First-principles data

According to r2SCAN, the 12 non-hydroxyl O atoms (those within 4 Å of the defect) at interstitial H (charge +1; as a hydroxyl; nearest metals Ga at 2.3 Å, Ga at 2.5 Å, Ga at 2.7 Å, In at 2.9 Å and In at 3.1 Å) in amorphous ternary oxide containing indium and gallium in a mole ratio of 1 to 5 (remark: not checked against measurements; a learned potential made the glass; without the cell's charged background, about 0.2 eV higher per unit of positive charge) has an initial-state ⟨EB(defect) − EB(no defect)⟩ for the O 1s level of the same atoms of 0.24 eV. At the PBE0-D3(BJ)//ωB97X-D3(BJ) level, the gas-phase oxidative addition Mo(CH2CHCH2)Cp(CO) + CH4 → MoH(CH2CHCH2)(CH3)Cp(CO) (remark: the same calculation in ωB97M-V missed its lab check on activation energies) shows an enthalpy barrier at 298 K with respect to the free reactants on the singlet potential energy surface of 26.9 kJ/mol. According to HSE06-D3(BJ)//r2SCAN+rVV10, the reaction Sn* + 4 F* + 4 H2(g) → Sn vacancy + SnH4(g) + 4 HF(g) at a top Sn atom (originally bonded to 5 O and 1 F) on fluorinated rutile SnO2(110) surface with F coverage of 9.3 nm⁻² (A = 1.29 nm² per surface cell) (remark: r2SCAN+rVV10 missed its lab check on which materials etch; sensitive to the slab's thickness; the last uptake includes an O atom's return to its site) has an energy of the overall reaction per atom removed of 6.54 eV. According to HSE06 on r2SCAN geometries, an H atom (of a hydroxyl; nearest O at 0.983 and 1.76 Å; its O has In at 2.34 Å (which has 6 O), In at 2.37 Å (6 O), In at 2.38 Å (5 O), In at 2.48 Å (6 O)) at interstitial H (charge -1; as a hydroxyl; nearest metals In at 2.4 Å, In at 2.6 Å, In at 2.6 Å, In at 2.9 Å and In at 2.9 Å) in a-In2O3 (remark: such values missed their lab check, which had only other elements; a learned potential made the glass; it may ionize in a larger cell; metals trap two of the electrons, and in HSE06 such forms are almost never as stable as charge +1; includes a lasting rearrangement of the glass) has a ²H quadrupolar coupling constant (C_Q) of 0.236 MHz and an asymmetry ηQ of the quadrupole coupling tensor of 0.01. At the r2SCAN level, interstitially incorporated Ag in amorphous Ni50Ta50 (initial guess: largest voids, structure relaxed, mean across sites) (remark: a learned potential made the glass) shows a net atomic charge of Ag from Bader analysis, saddle point of the easiest hop of -0.62 e, a QTAIM atomic volume of Ag at the saddle point of the hop with the smallest migration barrier of 17.6 Å3, a local moment on the Ag atom at the top of the lowest migration barrier of 0 μB and a nearest-neighbor distance of Ag at the saddle point of the lowest-barrier hop of 2.42 Å. According to r2SCAN+rVV10, a shorted capacitor of polar (Pca21) Hf0.5Zr0.5O2 (001) between O-ended RuO2(100) electrodes (8 cation planes thick, ordered alloy, rutile RuO2 strained to fit the film, abrupt single-domain model, polarization counted from cubic fluorite, with 1/2 O removed and 1/2 N added for each outermost cation at its top interface, polarized away from the top interface, planes counted from the interface that the polarization points away from) (remark: not checked against measurements; an electrode reconstructed) has a Bader charge averaged over the cations in cation plane 7 of 2.66 e and a Bader charge averaged over the cations in cation plane 8 of 2.62 e. At the HSE06 level, substitutional bismuth on the aluminum site in sapphire (Al2O3) (charge -1, spin 1/2, about C3 symmetry, nucleus: O with 4 Al at 1.88 to 2.00 Å, 2.95 Å from the atom with the most spin, mean of 3 alike) shows an a_iso(¹⁷O) of -54.2 MHz, an anisotropic ¹⁷O hyperfine coupling constant b (A∥ = a + 2b) of -5.31 MHz, a ¹⁷O quadrupolar coupling constant CQ of 2.32 MHz, an asymmetry of the EFG tensor of 0.38, a spin density integrated over the atom's Voronoi cell of 0.059 electrons and a net s-electron spin within the atom's projector augmented-wave sphere of 0.006 electrons. According to B3LYP-D4/C-PCM, the first intermediate in the aqueous cleavage of the Si-Si bond of SiH2(SiH3)-SiH3 (a cluster model of silicon) by OH⁻ (1 further explicit water, etchant at 1 mol/L, associative path; at this point: adduct) has a Si(central)–Si(leaving) bond length of 2.345 Å, a Si–O bond distance (new bond) of 1.823 Å and an angle of the new bond relative to the bond to the leaving group of 98 deg. At the ωB97M(2) with measured sublimation enthalpies level, the reaction Mo((CH3)3CN)2Cl2(g) + chd(g) → Mo(s) + C6H6(g) + 2 CH3C(CH2)CH3(g) + H2(g) + N2(g) + 2 HCl(g) (chd: 1,3-cyclohexadiene) (remark: the same calculation in ωB97M-V missed its lab check) shows a 298 K reaction enthalpy of 1.52 eV. According to r2SCAN, N on C's site with added H near the interface of nitrided SiO2 on the polar faces of 4H-SiC (interface 1 of nitrided SiO2 on Si-face 4H-SiC (0001), 1.4 Å into the 4H-SiC) (remark: one site in one model; a metastable level in HSE06; its depth differs with its charge; the same calculation in HSE06 missed its lab check) has a position of the +1/0 charge transition level relative to the valence-band maximum of 4H-SiC of 0.75 eV. At the transition-state theory with Eckart tunneling on r2SCAN-D4//ωB97X-D3(BJ) level, the gas-phase abstraction pathway from In(CH3)3 + CF3 to In(CH2)(CH3)2 + CHF3 shows a log10 of the high-pressure-limit rate constant (cm³ molecule⁻¹ s⁻¹) at 100 °C of -16.4, a log10 of the high-pressure-limit rate constant (cm³ molecule⁻¹ s⁻¹) at 200 °C of -16.1, a log10 of the high-pressure-limit rate constant (cm³ molecule⁻¹ s⁻¹) at 300 °C of -15.9 and a log10 of the high-pressure-limit rate constant (cm³ molecule⁻¹ s⁻¹) at 400 °C of -15.6. At the rev-vdW-DF2//r2SCAN+rVV10 level, a neutral Pb atom on Si's site in clean Si(001)-2×1, with its top layer of P (2.36 nm² cell) (remark: r2SCAN+rVV10 missed its lab check) shows a ΔE(9→2), negative when favorable of -0.76 eV, an E_seg(9→3), inter-row site, negative = favourable of -0.58 eV, a ΔE(9→4) between dimer rows, negative when favorable of -0.41 eV, an E_seg(9→4), site below a dimer row, negative = favourable of 0.30 eV and an E(layer 6) − E(layer 9) of -0.02 eV.